Computed values

Q: What does r²SCAN+rVV10 give for rhombohedral Ho7PtI12 [R-3, rhombohedral]?
A: The electron band mass is 0.93 mₑ.

Task: estimate the DFT-r2SCAN result for orthorhombic Cu2ZnO3 [Pmmn, orthorhombic].
Answer: electron band mass 3.80 mₑ

Q: What does DFT-r2SCAN give for monoclinic Na2Al2O(BO3)2 [Cc, monoclinic]?
A: The electron band mass is 0.53 mₑ.

Q: What does DFT-r2SCAN give for orthorhombic caesium permanganate [Pnma, orthorhombic]?
A: The electron band mass is 8.80 mₑ.

Task: estimate the DFT-r2SCAN result for monoclinic Ba20PtRu11O48 [Pm, monoclinic].
Answer: electron band mass 15.00 mₑ

Task: estimate the r²SCAN+U+rVV10 result for trigonal CsVSbI6 [P312, trigonal].
Answer: electron band mass 2.30 mₑ

Q: What does DFT-r2SCAN give for orthorhombic Ag2H2P2O7 [Fddd, orthorhombic]?
A: The electron band mass is 0.51 mₑ.

Task: estimate the DFT-r2SCAN result for BaTiPoO6 [P-31c].
Answer: electron band mass 0.77 mₑ

Task: estimate the r²SCAN+rVV10 result for BaSrBiAt [R3m].
Answer: electron band mass 0.38 mₑ

Task: estimate the DFT-r2SCAN result for rhombohedral Sr2O(CN2) [R-3m, rhombohedral].
Answer: electron band mass 0.81 mₑ

Task: estimate the r²SCAN+U result for tetragonal chromium(III) tantalate [I41md, tetragonal].
Answer: electron band mass 2.90 mₑ

Task: estimate the DFT-r2SCAN result for Cu2Ta4O11 [C2/c].
Answer: electron band mass 1.60 mₑ